Σ3 (112)[1-10] symmetric tilt CSL boundary in CsCl-type NiAl with Ni substituted by W, one impurity atom per 0.80 nm² | RPBE (remark: not checked against measurements) | lowest segregation energy, referenced to a substitutional site in bulk NiAl (negative values favour segregation): -0.40 eV
W substitution for Ni at the coincidence-lattice interface between NiAl(110) and O-terminated α-quartz SiO₂(0001), interfacial solute density of one atom per 1.74 nm², 15:8 surface cells in coincidence at 30°, SiO₂ side strained by 2.9% and 0.8% | r²SCAN (remark: not checked against measurements; an idealized interface, with no sites tried inside the SiO2; the partner has distorted) | lowest segregation energy, referenced to a substitutional site in bulk NiAl (negative values favour segregation): -1.34 eV
Si substituting for Ni at the metastable form of the coincidence interface of NiAl(110) with N-terminated wurtzite AlN(000-1), substituting for Ni 1.7 Å from the interface plane, one solute atom per 0.93 nm², matched at 8:11 surface cells, rotated by 12.4°, AlN strained by 3.7% and -2.7% | r²SCAN (remark: not checked against measurements; an idealized interface, with no sites tried inside the AlN; the clean interface may be only metastable; the solute relaxes over 1 Å off that site) | E_seg relative to a substitutional site in bulk NiAl (negative if bound): -1.50 eV